DFT results

1. Mn solute at the (10-12)[1-210] STGB in hcp Ru, occupying Ru lattice sites, 1.46 solutes per nm²: LDA + Landauer transport (remark: the same calculation in r2SCAN missed its lab check on pure metals' clean boundaries; what a magnetic solute adds depends strongly on the functional; the functionals differ on the solute's moment; may not be converged; its magnetic state is unsure) spin-up specific resistance 1.06 fΩ m², spin-down specific resistance 1.06 fΩ m²
2. CsCl-type NiAl Σ3 (112)[1-10] symmetric tilt boundary with Mn replacing Al, segregant areal density 1.24 nm^-2: PBEsol + Landauer transport (remark: the same calculation in r2SCAN missed its lab check on pure metals' clean boundaries; what a magnetic solute adds depends strongly on the functional; may not be converged) spin-up specific resistance 0.635 fΩ m², spin-down specific resistance 0.782 fΩ m²
3. Mn substituting for Sc at the Σ5 (310)[001] symmetric tilt grain boundary in L12 Al3Sc, 0.95 solute atoms per nm²: PBEsol + Landauer transport (remark: the same calculation in r2SCAN missed its lab check on pure metals' clean boundaries; what a magnetic solute adds depends strongly on the functional; may not be converged) spin-up specific resistance 4.20 fΩ m², spin-down specific resistance 3.71 fΩ m²
4. Co at the symmetric Σ11 (113)[1-10] tilt GB in face-centered cubic Cu, occupying Cu lattice sites, 1.18 solutes per nm²: PBEsol + Landauer transport (remark: the same calculation in r2SCAN missed its lab check on pure metals' clean boundaries; the solute hardly binds there; the solute's site lies off the boundary plane; the functionals differ widely on the added resistance; what a magnetic solute adds depends strongly on the functional; may not be converged) spin-up specific resistance 0.144 fΩ m², spin-down specific resistance 0.552 fΩ m²
5. bcc Mo(110) / about 7 Å of melt-quenched MoO2 / fcc Cu(111) junction, the lowest in energy of 3 small samples, listed from the bottom up, matched at 11:14 surface cells, strained by up to 1.7%, each crystal's close-packed rows turned from the last one's by 4°: PBEsol + Landauer transport (remark: the same calculation in r2SCAN missed its lab check on sharp joins of pure metals; a learned potential made the glass; the film has reacted with the leads) spin-up specific resistance 9.65 fΩ m², spin-down specific resistance 10.3 fΩ m²
6. the bcc V(110) / fcc Cu(111) junction, listed from the bottom up, matched at 5:6 surface cells, strained by up to 1.9%, each crystal's close-packed rows turned from the last one's by 19°: r2SCAN + Landauer transport (remark: this method missed its lab check; an idealized interface; may not be converged; its magnetic state is unsure) spin-up specific resistance 2.18 fΩ m², spin-down specific resistance 2.11 fΩ m²
7. Σ3 (111) twin boundary in B20 CoSi: PBEsol + Landauer transport (remark: the same calculation in r2SCAN missed its lab check on pure metals' clean boundaries; sensitive to the cell, as the crystal has few channels; may not be converged; its magnetic state is unsure) spin-up specific resistance 41.7 fΩ m², spin-down specific resistance 65.5 fΩ m²
8. Co substituting for Al at the Σ3 (112)[1-10] symmetric tilt grain boundary in CsCl-type RuAl, 4.59 solute atoms per nm²: PBEsol + Landauer transport (remark: the same calculation in r2SCAN missed its lab check on pure metals' clean boundaries; what a magnetic solute adds depends strongly on the functional; may not be converged) spin-up specific resistance 1.94 fΩ m², spin-down specific resistance 4.25 fΩ m²
9. the CsCl-type NiAl(110) / about 10 Å of melt-quenched Ti2ON / CsCl-type NiAl(110) junction, the lowest in energy of 3 small samples, listed from the bottom up, close-packed rows parallel: LDA + Landauer transport (remark: the same calculation in r2SCAN missed its lab check on sharp joins of pure metals; a learned potential made the glass; its magnetic state is unsure) spin-up specific resistance 7.91 fΩ m², spin-down specific resistance 7.91 fΩ m²
10. hcp Ru(0001) / 12 atomic planes of O-terminated rutile RuO2(100) / hcp Ru(0001) junction, layers bottom-up, 12:5:12 surface cells, max. strain 3%, close-packed directions parallel: PBEsol + Landauer transport (remark: the same calculation in r2SCAN missed its lab check on sharp joins of pure metals; an idealized interface; a layer is distorted or partly rebuilt; its magnetic state is unsure; a lower structure may exist) spin-up specific resistance 5.40 fΩ m², spin-down specific resistance 5.40 fΩ m²
11. cobalt-containing Σ = 5 (001) twist boundary in face-centred cubic Rh, occupying Rh lattice sites, 1.38 solutes per nm²: r2SCAN + Landauer transport (remark: this method missed its lab check on pure metals' clean boundaries; what a magnetic solute adds depends strongly on the functional; may not be converged) spin-up specific resistance 0.887 fΩ m², spin-down specific resistance 0.843 fΩ m²
12. C11b-MoSi2(110)/F (2.8 nm⁻²)/C11b-MoSi2(110) stack, lower layer first, close-packed rows parallel: PBEsol + Landauer transport (remark: the same calculation in r2SCAN missed its lab check on sharp joins of pure metals; an idealized interface; sensitive to the cell, as the crystal has few channels) spin-up specific resistance 41.6 fΩ m², spin-down specific resistance 87.8 fΩ m²
13. the (11-27)[1-100] symmetric tilt grain boundary in hcp Ti: r2SCAN + Landauer transport (remark: this method missed its lab check; a lower structure may exist; may depend on the cell's size; may not be converged; its magnetic state is unsure) spin-up specific resistance 7.70 fΩ m², spin-down specific resistance 7.90 fΩ m²
14. Co at the Σ = 9 (114)[1-10] symmetric tilt grain boundary in bcc W, occupying W lattice sites, 2.35 solutes per nm²: PBEsol + Landauer transport (remark: the same calculation in r2SCAN missed its lab check on pure metals' clean boundaries; the functionals differ widely on the added resistance; what a magnetic solute adds depends strongly on the functional; the functionals differ on the solute's moment; may not be converged; its magnetic state is unsure) spin-up specific resistance 2.64 fΩ m², spin-down specific resistance 2.64 fΩ m²
15. TaN (30-32) twin boundary (WC type): r2SCAN + Landauer transport (remark: this method missed its lab check on pure metals' clean boundaries; a lower structure may exist; sensitive to the cell, as the crystal has few channels) spin-up specific resistance 387 fΩ m², spin-down specific resistance 168 fΩ m²
16. C40 VSi2(0001) / 7 atomic planes of N-terminated rock-salt TiN(111) / C40 VSi2(0001) junction, lowest layer named first, shared in-plane supercell holding 3:7:3 surface cells, peak strain 0.6%, angle between close-packed rows across the lower interface 18°, across the upper 18°: r2SCAN + Landauer transport (remark: this method missed its lab check on sharp joins of pure metals; an idealized interface; its magnetic state is unsure; a lower structure may exist) spin-up specific resistance 18.7 fΩ m², spin-down specific resistance 16.6 fΩ m²